PdRb2OSe in Imm2, +3.6% shear strain between [010] and [001]
functional: PET-OMat-S (machine-learned potential)
remark: without LO-TO splitting
highest-frequency Γ mode without LO–TO splitting: 388 cm-1

Ru2SrP2 in Fmmm
functional: HSE12+SOC
mean density of states in a window of roughly ±0.4 eV centred on EF: 0.215 states/eV per atom

SnTi2Mg in P4/mmm
functional: vdW-DF-C09
mean density of states in a window of roughly ±0.2 eV centred on EF: 1.004 states/eV per atom
mean magnitude of the group velocity on the Fermi surface: 3.028 10⁵ m/s

wurtzite GaN in P63mc, +6.75% shear strain between [1-100] and [11-20]
functional: r²SCAN
min. optical phonon freq. at Γ (imag. as negative): 138.7 cm-1

Ir2Zr2La in I4/mmm
functional: PET-MAD-S 1.6 (machine-learned potential)
Hill shear modulus: 18.92 GPa
Young's modulus (Voigt–Reuss–Hill average): 53.79 GPa
C11: 168.0 GPa
C12: 94.41 GPa
C13: 85.97 GPa
C33: 163.2 GPa

ScLaSe2 in P4/mmm, on the lattice of YScSe2
functional: GGA-PBEsol
electron-phonon resistivity at 300 K: 33.2 μΩ·cm

CaMg2NP in P4/mmm
functional: GGA-PBEsol
remark: without LO-TO splitting
highest-frequency Γ mode without LO–TO splitting: 557 cm-1

AlTl4Ir4B in C2/m
functional: r²SCAN
mean density of states in a window of roughly ±0.2 eV centred on EF: 0.352 states/eV per atom

BaSr3Ni4Si4 in I4mm, +2.25% biaxial strain in the (100) plane, other dimensions held
functional: GGA-PBEsol
min. optical phonon freq. at Γ (imag. as negative): 62.92 cm-1

Cu2Nb3 in I4/mmm
functional: SevenNet-l3i5 (machine-learned potential)
remark: without LO-TO splitting
highest-frequency Γ mode without LO–TO splitting: 212 cm-1

Ni2PtSi4 in R-3m, at 3 GPa
functional: r²SCAN
a-axis lattice constant: 3.648 Å
unit-cell edge length c: 24.32 Å
calculated density: 7.552 g/cc
mean nearest-neighbour (NN) spacing: 2.326 Å
shortest Pt–neighbor distance in the first coordination shell: 2.503 Å
maximum distance from Pt to its first-shell neighbors: 2.541 Å

Hg2PdRb2Cl8 in C2/m
functional: r²SCAN
shortest Rb–neighbor distance in the first coordination shell: 3.373 Å
maximum distance from Rb to its first-shell neighbors: 3.668 Å

RuNdSi3 in I4mm
functional: GGA-PBEsol
remark: without LO-TO splitting
highest-frequency Γ mode without LO–TO splitting: 410 cm-1

Ni4PdCo in Cmmm, +0.75% biaxial strain in the (001) plane
functional: HSE
remark: doubtful: the cell isn't fully relaxed
atomic volume: 12.4 Å^3/atom

AgIr2La2 in Immm, on the lattice of La2Ir2Cu
functional: vdW-DF-cx
mean density of states in a window of roughly ±0.2 eV centred on EF: 0.665 states/eV per atom

ordered CaS0.8Se0.2 in I4/mmm
functional: r²SCAN
calculated density: 2.841 g/cc
mean nearest-neighbour (NN) spacing: 2.846 Å
a-axis lattice constant: 4.070 Å
unit-cell edge length c: 28.76 Å
⟨d⟩ from the Ca site to its 6 NNs: 2.877 Å

WSnS2Se2 in P-3m1
functional: r2SCAN+rVV10
E_f: -0.42 eV/atom

ZrSr2Ba4O8 in I4/mmm
functional: r²SCAN
electron band mass: 0.62 m_0

W3Nb2C2N3 in P-6m2
functional: OFR2
E_f: -0.63 eV/atom

SrMgCuSi2 in I-4m2
functional: PET-OMat-S (machine-learned potential)
min. optical phonon freq. at Γ (imag. as negative): 106.0 cm-1

NiK2Se2 in Immm
functional: HSE
atomic volume: 25.9 Å^3/atom

Ni4Pt2Mn2Fe in Immm
functional: r²SCAN
remark: not the ground state; doubtful
E_f: -0.24 eV/atom

ordered In0.6Al0.4P in I-4m2
functional: TASK
electron band mass: 0.28 m_0

Sn3Si5 in I-42m
functional: GGA-PBEsol
C13: 48.10 GPa
C33: 109.6 GPa
C44: 52.52 GPa
Hill-averaged Poisson ratio: 0.243
empirical-model Hv: 6.424 GPa
aggregate compressional wave velocity VP: 5.511 km s⁻¹

SrGaSb in P3m1
functional: GLLB-SC
electron band mass: 0.29 m_0

ordered Mg0.2Cd0.4Hg0.4Se in I-4m2, -3.6% uniaxial strain along [110]
functional: optB86b-vdW
atomic volume: 28.7 Å^3/atom

AgCu3Mg4Sb4 in P-43m
functional: HSE
calculated band-gap energy: 0.00 eV

BiMgCaH in P4/nmm
functional: rMGGAC
calculated band-gap energy: 0.76 eV

YScHf in I4mm
functional: r²SCAN
E_f: 0.12 eV/atom

CuAgAsO4 in I-4, +4.5% shear strain between [100] and [001]
functional: r²SCAN
mean nearest-neighbour (NN) spacing: 1.828 Å
maximum distance from O to its first-shell neighbors: 1.701 Å

Al3Ga2RuSc3 in P-62m
functional: GGA-PBEsol
min. optical phonon freq. at Γ (imag. as negative): 134.5 cm-1
basal-plane ρe-ph at 300 K: 29.52 μΩ·cm
e-ph resistivity at 300 K (I ∥ c): 23.75 μΩ·cm
total EPC strength λ: 0.265
conduction-electron mean free path at 300 K: 7.402 nm

TaSc2LiO6 in P2_1/c
functional: r²SCAN
electron band mass: 1.67 m_0